First-principles data

The (Cd_Ga + Si_Ga) complex in wurtzite GaN was studied in DFT-HSE06, where its ε(+1/0) − E_v equals 0.10 eV and its E_c − ε(+1/0) equals 3.10 eV.